First-principles data

formula	space group	case	method	remark	result
bare (-111) surface of the monoclinic polymorph of HfO2	-	ordered monolayer of the phosphonic acid C12H11O3P (R-PO(OH)2 → RPO3H* + H*, R = biphenyl-4-yl, H* on a surface anion), surface density 4.58 molecules per nm², 2 in each cell	r²SCAN+rVV10 on rev-vdW-DF2 geometries	this kind of calculation missed its lab check; such changes were mostly too negative; a proton has passed between the heads, so the equation gives their average form	work function shift ΔΦ on coating (vacuum-level step, excluding band bending) -1.57 eV
4H-silicon carbide	-	Cu-for-Si substitution, 4H polytype, charge -2, spin 1/2, on the hexagonal site of Si, about Cs symmetry, nucleus: C with 4 Si at 1.88 to 1.90 Å, 4.76 Å from the atom with the most spin, mean of 4 alike	r²SCAN on HSE06 geometries	in a test radical the isotropic part was over 25% off the all-electron value	¹³C isotropic hyperfine parameter a_iso 3.95 MHz; ¹³C anisotropic hyperfine parameter b (A∥ = a + 2b) 1.16 MHz
H-covered Si(001)-2×1 with unrebonded SB steps	-	reaction SiCl2(g) + H* → SiHCl2* (insertion in a surface bond) at a surface Si atom at a step's edge, 4.73 nm² cell	transition-state theory on HSE06-D3(BJ)//r²SCAN+rVV10	not checked against measurements	log10(rate/s⁻¹) per free site from the gas at 1 Torr, 400 °C 1.6; log10(rate/s⁻¹) per free site from the gas at 1 Torr, 600 °C 1.6; log10(rate/s⁻¹) per free site from the gas at 1 Torr, 800 °C 1.5; log10(rate/s⁻¹) per free site from the gas at 1 Torr, 1000 °C 1.6; log10 of the rate constant in s⁻¹ from the adsorbed state at 400 °C 8.1; log10 of the rate constant in s⁻¹ from the adsorbed state at 600 °C 9.0
amorphous InGaZnO4 cooled from the melt at 3 K/ps	-	O atom (bonded to 3 In and 1 Ga; 2.52 Å from the defect) at an O vacancy holding one H (charge -1; as H on metal; the missing O was bonded to 2 In and 1 Ga; nearest metals Ga at 1.7 Å, In at 1.8 Å, In at 2.2 Å, Ga at 3.3 Å and Zn at 3.5 Å)	DFT (r2SCAN)	such values missed their lab check; a learned potential made the glass; it may ionize in a larger cell; metals trap two of the electrons, and in HSE06 such forms are almost never as stable as charge +1	¹⁷O C_Q 4.03 MHz; asymmetry parameter η of the electric field gradient tensor 0.77
the gas-phase dissociative electron attachment e⁻ + CH2NH2 → CH2=NH + H⁻	-	parent molecule: aminomethyl radical	r²SCAN-D4//ωB97X-D3(BJ)	not checked against measurements	0 K thermochemical threshold energy 1.12 eV
free-electron attachment to vapor-phase AlCl2(NH3) releasing one chlorine atom and leaving AlCl(NH3)⁻ as a loosely bound adduct of its fragments	-	-	ωB97M-V//ωB97X-D3(BJ)	not checked against measurements	0 K thermochemical threshold energy 3.76 eV
beta-silicon nitride	P6_3/m	Re-for-Si substitution, overall spin moment 0 μB when the defect charge is -1, 1 μB when it is -2, metastable arrangement when it is -1	HISS	one charge is never the lowest (negative U); such barriers missed their lab check, and real ones can be far lower	Eb (Marcus), electron capture, q = -1 2.09 eV; classical thermal barrier for hole capture from the 1D configuration-coordinate model, starting charge state -2 1.26 eV; Eb (Marcus), hole capture, q = -2 1.17 eV
the reaction CHCCCHCHC* → CCHCHC* + CHC* on Ir(211) precovered with 5.5 O per nm²	-	1.09 nm² cell	RPBE//rev-vdW-DF2	not checked against measurements	ΔE_rxn (species adsorbed separately) -0.66 eV